Calculated properties

With transition-state theory on optB88-vdW//r2SCAN+rVV10, we obtain for the reaction [C6H5N]H* + InMe3 → [C6H5N]InMe2* + CH4 (InMe3 = trimethylindium) at a full inhibitor layer of aniline (bound by aniline → C6H6N* + ½ H2; 2.6 per nm²) on bare (110) face of molybdenum (surface cell area 1.54 nm², p = 10 Pa) (remark: not checked against measurements; its electronic state is in doubt; with estimated vibrations) a kB T² d ln k/dT for the reaction from the adsorbed state at 250 °C of 1.36 eV and a log10 of the rate constant from the adsorbed state in s⁻¹ at 250 °C of -2.3.
With transition-state theory on ωB97M-V//r2SCAN+rVV10, we obtain for the reaction O-H* + AsH3 → O-AsH2* + H2 on amorphous SiO2 dried to 1.4 free OH per nm², with strained Si atoms exposed (surface cell area 1.45 nm², p = 10 Pa) (remark: r2SCAN+rVV10 missed its lab check on sticking probabilities; one patch of a glass that a learned potential made; the slab has a lower form; with estimated vibrations) a log10 of the net rate per site in s⁻¹ at 150 °C, for this reaction in the absence of competing ones of -26.0, a log10 of the net rate per site in s⁻¹ at 250 °C, for this reaction in the absence of competing ones of -20.8, a log10 of the net rate per site in s⁻¹ at 350 °C, for this reaction in the absence of competing ones of -17.2 and a log10 of the net rate per site in s⁻¹ at 450 °C, for this reaction in the absence of competing ones of -14.6.
With rev-vdW-DF2, we obtain for adsorbed NHNH on Ru(0001) with preadsorbed O at 11.8 atoms/nm² (slab cell with a surface area of 1.02 nm²) a net Bader charge of the adsorbate of -0.37 e, an adsorption-induced work function change of -0.68 eV and a largest harmonic frequency of the adsorbed species of 3273 cm^-1.
Calculations on the aqueous cleavage of the Si-N bond of Si(OH)2-NH in the ring Si(OH)2NH(SiH2NH)3 (a cluster model of silicon nitride) by F⁻ (3 further explicit waters, etchant at 1 mol/L, associative path) with B3LYP-D4/C-PCM (remark: this method missed its lab check; ωB97M-V's Si-N barriers are far below those from measured etch rates) yield a Gibbs free energy at 25 °C of the upper point relative to the lower point (points taken from the ωB97M-V barrier) of 85.9 kJ/mol.
Calculations on the gas-phase reaction [Sb(OMe)3]2 → 2 Sb(OMe)3 with ωB97M(2)//PBE0-D3(BJ) (remark: not checked against measurements) yield an enthalpy change of dissociation at 298 K of 60.6 kJ/mol.
With DFT (r2SCAN), we obtain for a Zn atom (bonded to 4 O at 1.94 to 2.03 Å) in amorphous In-Ga-Zn oxide (In:Ga:Zn = 5:1:6) (defect-free, quenched sample 1) (remark: such values missed their lab check; a learned potential made the glass) a nuclear quadrupole coupling constant C_Q of ⁶⁷Zn of -13.4 MHz and an asymmetry parameter of the nuclear quadrupole interaction of 0.36.
Calculations on Nb-doped In2O3 (Ia-3, 6.25% of In sites substituted, 1.9×10²¹ cm⁻³) (ordered array of neutral impurities, 6 nearest-neighbor O, pure host's r2SCAN lattice, local symmetry 2, spin-orbit coupling neglected) with DFT (r2SCAN) (remark: not checked against measurements; another form is close in energy, and other methods may prefer it) yield a niobium character of the conduction band edge of 1.0 % and a spin splitting at the bottom of the conduction band (E_minority − E_majority) of 0.015 eV.
With r2SCAN + spin-orbit coupling, we obtain for PdTl2 in I4/mcm (r2SCAN structure) a ρ₀λ product along a (constant mean free path approximation) of 15.2 ×10⁻¹⁶ Ω m², a product of bulk resistivity and electron mean free path for current along c, with constant mean free path of 18.7 ×10⁻¹⁶ Ω m² and a ρλ (constant λ, from direction-averaged σ) of 16.2 ×10⁻¹⁶ Ω m².